Calculated properties

At the r2SCAN+U level, KGeWO5 (C2/c) shows a mean Bader charge (K) of 0.86 e, a mean Bader charge (Ge) of 2.48 e, a mean Bader charge (W) of 2.96 e and a mean Bader charge (O) of -1.26 e.
According to r2SCAN meta-GGA, Hf2PtAs (P2_1/m) has a mean Bader charge (Hf) of 1.72 e, a mean Bader charge (Pt) of -2.09 e and a mean Bader charge (As) of -1.36 e.
According to r2SCAN+rVV10, Rb2SnTeS5 (Cmc2_1) has a mean Bader charge (Rb) of 0.82 e, a mean Bader charge (Sn) of 1.55 e, a mean Bader charge (Te) of 1.26 e and a mean Bader charge (S) of -0.89 e.
According to r2SCAN meta-GGA, Ta2Ni2Pt (P4/mbm) has a mean Bader charge (Ta) of 1.51 e, a mean Bader charge (Ni) of -0.89 e and a mean Bader charge (Pt) of -1.24 e.
According to r2SCAN meta-GGA, monoclinic Pt3Si has a mean Bader charge (Pt) of -0.59 e and a mean Bader charge (Si) of 1.78 e.
At the r2SCAN meta-GGA level, AgBi3O6 (P2/m) shows a mean Bader charge (Ag) of 1.11 e, a mean Bader charge (Bi) of 1.95 e and a mean Bader charge (O) of -1.16 e.
According to r2SCAN+rVV10, KCaSbS4 (P2_1/m) has a mean Bader charge (K) of 0.85 e, a mean Bader charge (Ca) of 1.56 e, a mean Bader charge (Sb) of 1.64 e and a mean Bader charge (S) of -1.01 e.
At the r2SCAN meta-GGA level, YPt6Ga4 (P-6m2) shows a mean Bader charge (Y) of 1.87 e, a mean Bader charge (Pt) of -0.78 e and a mean Bader charge (Ga) of 0.71 e.
At the r2SCAN meta-GGA level, CaPd12 (P6/mmm) shows a mean Bader charge (Ca) of 1.45 e and a mean Bader charge (Pd) of -0.12 e.
According to r2SCAN meta-GGA, ordered Mg0.8Zn0.2Ag (P4/mmm) has a mean Bader charge (Mg) of 1.56 e, a mean Bader charge (Ag) of -1.29 e and a mean Bader charge (Zn) of 0.20 e.
At the r2SCAN meta-GGA level, BaMg3SiN4 (I41/a) shows a mean Bader charge (Ba) of 1.37 e, a mean Bader charge (Mg) of 1.68 e, a mean Bader charge (Si) of 3.09 e and a mean Bader charge (N) of -2.38 e.
At the r2SCAN+rVV10 level, CsPbAlTe3 (Cmcm) shows a mean Bader charge (Cs) of 0.78 e, a mean Bader charge (Pb) of 0.78 e, a mean Bader charge (Al) of 1.92 e and a mean Bader charge (Te) of -1.16 e.
At the r2SCAN meta-GGA level, ScRh2Sb (Fm-3m) shows a mean Bader charge (Sc) of 1.58 e, a mean Bader charge (Rh) of -0.85 e and a mean Bader charge (Sb) of 0.12 e.
According to r2SCAN meta-GGA, MnNi6Rh2 (C2/m) has a mean Bader charge (Mn) of 0.77 e, a mean Bader charge (Ni) of 0.02 e and a mean Bader charge (Rh) of -0.43 e.
According to r2SCAN meta-GGA, CaCoAgGe (P4/nmm) has a mean Bader charge (Ca) of 1.39 e, a mean Bader charge (Co) of -0.26 e, a mean Bader charge (Ag) of -0.44 e and a mean Bader charge (Ge) of -0.69 e.
At the r2SCAN meta-GGA level, BaMnRhAs2 (I-4m2) shows a mean Bader charge (Ba) of 1.32 e, a mean Bader charge (Mn) of 0.82 e, a mean Bader charge (Rh) of -0.42 e and a mean Bader charge (As) of -0.86 e.
At the r2SCAN+rVV10 level, RbKTl2I4 (P2/m) shows a mean Bader charge (Rb) of 0.81 e, a mean Bader charge (K) of 0.83 e, a mean Bader charge (Tl) of 0.60 e and a mean Bader charge (I) of -0.71 e.
At the r2SCAN+rVV10 level, K3AcPu2Te6 (C2/m) shows a mean Bader charge (K) of 0.80 e, a mean Bader charge (Ac) of 1.91 e, a mean Bader charge (Pu) of 1.64 e and a mean Bader charge (Te) of -1.26 e.
According to r2SCAN+rVV10, Fr2PtSb2 (Cmcm) has a mean Bader charge (Fr) of 0.72 e, a mean Bader charge (Pt) of -0.86 e and a mean Bader charge (Sb) of -0.29 e.
At the r2SCAN meta-GGA level, GdCuO2 (R-3m) shows a mean Bader charge (Gd) of 2.15 e, a mean Bader charge (Cu) of 0.54 e and a mean Bader charge (O) of -1.34 e.
At the r2SCAN meta-GGA level, Al2GeSe (I-42d) shows a mean Bader charge (Al) of 1.95 e, a mean Bader charge (Ge) of -2.29 e and a mean Bader charge (Se) of -1.60 e.
At the r2SCAN+rVV10 level, AgVP2Se6 (P1) shows a mean Bader charge (Ag) of 0.37 e, a mean Bader charge (V) of 1.37 e, a mean Bader charge (P) of 0.39 e and a mean Bader charge (Se) of -0.42 e.
According to r2SCAN meta-GGA, TlSrO2Cl (P2_1/m) has a mean Bader charge (Tl) of 1.48 e, a mean Bader charge (Sr) of 1.65 e, a mean Bader charge (Cl) of -0.78 e and a mean Bader charge (O) of -1.17 e.
At the r2SCAN meta-GGA level, CaBi2PtO6 (R3) shows a mean Bader charge (Ca) of 1.57 e, a mean Bader charge (Bi) of 1.89 e, a mean Bader charge (Pt) of 1.60 e and a mean Bader charge (O) of -1.16 e.